First-principles data

Task: estimate the r2SCAN result for an O atom (of a hydroxyl; neighbours In at 2.24 Å (which has 5 O), In at 2.33 Å (6 O), In at 2.37 Å (6 O), Zn at 2.49 Å (5 O); H at 0.972 Å; 0.97 Å from the defect) at interstitial H (charge +1; as a hydroxyl; nearest metals Zn at 2.5 Å, In at 2.7 Å, Zn at 2.7 Å, In at 2.8 Å and Zn at 2.8 Å) in amorphous In-Ga-Zn-O (In:Ga:Zn = 3:1:1) (remark: not checked against measurements; a learned potential made the glass; without the cell's charged background, about 0.2 eV higher per unit of positive charge; with the core hole its sign may differ).
Answer: O 1s binding energy shift without final-state effects, relative to the O average in the defect-free film 0.41 eV and initial-state oxygen 1s core-electron binding energy minus that of the same atom without the defect 0.98 eV

Q: What does detailed balance with unit sticking on r2SCAN+rVV10//rev-vdW-DF2 give for HCN adsorbed on C49 TiSi₂(021) with Si termination (a < c < b setting) (remark: the same calculation in rev-vdW-DF2 missed its lab check on binding energies)?
A: The common logarithm of the desorption rate coefficient k_des in s⁻¹ at 200 °C is -3.7, the common logarithm of the desorption rate coefficient k_des in s⁻¹ at 300 °C is -0.1 and the common logarithm of the desorption rate coefficient k_des in s⁻¹ at 400 °C is 2.5.

Task: estimate the HSE06-D3(BJ) on r2SCAN+rVV10 geometries result for a parallel bilayer of H-WTe2 on H-MoTe2 midway between AbA BcB and AbA CaC stacking (anion positions in capital letters, lowest plane first, strained to remove the lattice mismatch) (remark: not checked against measurements; sensitive to the layer spacing, which this method didn't relax).
Answer: total energy relative to the AbA BcB configuration 39.70 meV per unit cell

Q: What does r2SCAN+rVV10 give for a 5-layer stack of MoS2 in AbA BcB CaC AcA BaB stacking (bottom-up stacking notation, uppercase anions) (remark: not checked against measurements)?
A: The binding energy per pair of adjacent layers is 22.19 meV/Å², the Δφ (electrostatic potential in vacuum, above minus below) is -56.6 mV and the P_2D (out of plane, positive upward) is -0.501 pC/m.

Q: What does detailed balance with unit sticking on r2SCAN+rVV10//rev-vdW-DF2 give for adsorbed MoF₃ on β-phase Mo₂N(001) with a mixed Mo–N termination (remark: the same calculation in rev-vdW-DF2 missed its lab check on binding energies)?
A: The common logarithm of the desorption rate coefficient k_des in s⁻¹ at 200 °C is -32.7, the common logarithm of the desorption rate coefficient k_des in s⁻¹ at 300 °C is -23.7 and the common logarithm of the desorption rate coefficient k_des in s⁻¹ at 400 °C is -17.5.

Q: What does HSE06 give for wurtzite AlN co-doped with Zn (16.7% of cation sites) and Si (16.7% of cation sites) (relaxed lattice parameters and positions (zero stress), one Al₃₂Zn₈Si₈N₄₈ SQS, no configurational averaging) (remark: the same calculation in r2SCAN+rVV10 missed its lab check)?
A: The electromechanical coupling coefficient k_t² is 4.2 %.

Q: What does ωB97M-V//r2SCAN+rVV10 give for tricarbonyl(2,3-dimethylbutadiene)ruthenium adsorbed on a full inhibitor layer of acetic acid (bound by AcOH + OH* → C2H3O2* + H2O; 3.4 per nm²) on amorphous SiO2 with 4.1 OH per nm² (1.45 nm² cell) (remark: not checked against measurements; one patch of a glass that a learned potential made; the slab has a lower form)?
A: The non-dissociative adsorption energy (negative if bound) is -0.84 eV.

Q: What does PBEsol on r2SCAN geometries give for an O vacancy (4.3 Å into the monoclinic HfO2(010) from the electrode's outer plane; nearest its centre are Hf at 2.2 Å, O at 2.3 Å and O at 2.5 Å) in a stack of monoclinic HfO2(010) between TiN(001) electrodes with 3.7 more O per nm² (remark: atoms' shifts narrowly missed their lab check; one small model of the interface; includes a wider rearrangement of the stack)?
A: The initial-state O 1s XPS shift produced by the defect at a single atomic site 3.2 Å from its center is 0.16 eV, the initial-state O 1s core-electron binding energy shift (ΔCEBE) induced by the defect on one atom lying 3.3 Å from its centre, the lower in value of 2 classes at that radius is -0.02 eV, the defect-induced chemical shift of the oxygen 1s binding energy (initial state, one atom, higher-valued of 2 environments at 3.3 Å from the defect centre) is 0.13 eV, the initial-state O 1s XPS shift produced by the defect at a single atomic site 3.4 Å from its center is -0.10 eV and the initial-state O 1s XPS shift produced by the defect at a single atomic site 3.6 Å from its center is 0.06 eV.

Task: estimate the DD-r2SCAN result for W_In in monoclinic GaInO₄Zn in P2/m (cation-ordered supercell, global-minimum configuration found per charge state) (remark: not checked against measurements).
Answer: relaxation volume in charge state +1 with the Fermi level at the valence band maximum -0.5 Å3 and Ω_rel for q = +1 with E_F at the conduction-band minimum 3.2 Å3

Task: estimate the B3LYP-D4/C-PCM result for the 1st TS for Sn-O cleavage with HF₂⁻(aq) as the etching species and the Sn(OH)₃-OSn(OH)₃ cluster standing in for SnO₂ (1 further explicit water, etchant at 1 mol/L, a path on which the metal first binds the new group; at this point: Sn-F forms).
Answer: length of the Sn–O bond to the leaving group 1.968 Å, imaginary frequency magnitude 73 cm^-1, forming Sn–F bond distance 3.064 Å and angle of the bond being formed to the leaving-group bond 77 °

Task: estimate the ωB97X-D3(BJ) result for the product complex of the gas-phase protolysis Ru(EtCp)2 + HI → Ru(EtCp)I + EtCpH (singlet; EtCpH: 1-ethylcyclopentadiene).
Answer: ΔS with respect to the free reactants at 298 K and 1 bar -151.6 J/(mol K) and net Hirshfeld charge on the first reactant moiety 0.26 e

Task: estimate the r2SCAN result for Ge migration by the interstitial mechanism in zinc-blende GaAs in F-43m (path: the lowest for long-range travel, charge +2) (remark: this method missed its lab check).
Answer: volume of migration, defined as +∂E_m/∂p 9.3 Å3, biaxial strain sensitivity of the activation energy for migration, (001) plane, tension positive, signed minimum over orientations -57 meV/%, maximum ∂E_m/∂ε_biax over orientations, (001) plane, tensile strain positive -31 meV/%, lower limit over orientations of the slope of hopping barrier versus tensile strain, uniaxial loading along [110] -71 meV/% and largest (most positive) strain coefficient of the migration energy among orientations, under uniaxial tension along [110] 16 meV/%